First-principles data

We ran r²SCAN+rVV10 on the reaction Me* → CH2* + H* (ligand's decomposition on a metal; following CH4 → Me* + H) on clean ruthenium (0001) surface (periodic surface cell, 1.01 nm²) and found that its Bader charge of the reacting C atom at the transition state is -0.46 e and its Bader charge of the reacting H atom at the transition state is -0.05 e.

We ran r²SCAN+rVV10 on the reaction Ru(tmm)(CO)3 → C7H5O3Ru* + H* (by C-H scission; Ru(tmm)(CO)3 = tricarbonyl(trimethylenemethane)ruthenium) at a full inhibitor layer of aniline (bound by aniline → C6H6N* + ½ H2; 2.0 per nm²) on W(110) (clean surface) (simulation cell cross-section 1.48 nm²) and found that its Bader charge of the reacting C atom at the transition state is -0.60 e and its Bader charge of the reacting H atom at the transition state is -0.11 e.

When the reaction O-SiH2(NEt2)* + NH2 → O-SiH2(NEtCHMe)* + NH3 (hydrogen abstraction by a radical; following O-H* + SiH2(NEt2)2 → O-SiH2(NEt2)* + HNEt2; the grafted Si is bonded to one O of the surface) on α-cristobalite SiO2(101) with 4.9 single silanols per nm² (1.63 nm² cell) is calculated with r²SCAN+rVV10 (remark: charges from the smooth valence density), the Bader charge of the reacting C atom at the transition state is 0.24 e, the Bader charge of the reacting H atom at the transition state is 0.19 e and the Bader charge of the reacting N atom at the transition state is -0.97 e.

We ran r²SCAN+rVV10 on the reaction SiH2(g) + CH3* → CH2(SiH3)* (insertion in a surface bond) at a surface Si atom on otherwise H-terminated 4H-SiC(0001) (H adsorbed on a neighbouring Si atom, 0.98 nm² slab cell) and found that its Bader charge of the reacting C atom at the transition state is -1.00 e, its Bader charge of the reacting H atom at the transition state is -0.37 e and its Bader charge of the reacting Si atom at the transition state is 1.92 e.

We ran r²SCAN+rVV10 on the reaction [CH2S]H* + RuO4 → [CH2S]ORuO2(OH)* at a full inhibitor layer of methanethiol (bound by MeSH → CH3S* + ½ H2; 6.1 per nm²) on Cu(111) (clean surface) (simulation cell cross-section 1.48 nm²) and found that its Bader charge of the reacting C atom at the transition state is -0.28 e and its Bader charge of the reacting H atom at the transition state is 0.53 e.